{"compound": "Hf₂Zr₇InC₈Sb", "space_group": "R3m", "method": "r2SCAN", "volume [Å³/atom]": 14.8}
{"compound": "Ni₅CuB₆", "space_group": "Amm2", "method": "r2SCAN", "volume [Å³/atom]": 8.1}
{"compound": "Ti3Pt25", "space_group": "P2/m", "method": "r2SCAN", "volume [Å³/atom]": 15.2}
{"compound": "Ga3AlO6", "space_group": "P2/c", "method": "HSE06", "volume [Å³/atom]": 10.2}
{"compound": "Ba2Cu5Si2", "space_group": "Cmcm", "method": "r2SCAN", "volume [Å³/atom]": 21.7}
{"compound": "CaY₄AgAlBi", "space_group": "P4/mbm", "method": "r2SCAN", "volume [Å³/atom]": 27.8}
{"compound": "LiCd3InS5", "space_group": "Pm", "method": "r2SCAN+rVV10", "volume [Å³/atom]": 23.9}
{"compound": "BaV4C4", "space_group": "Cmmm", "method": "r2SCAN", "volume [Å³/atom]": 14.2}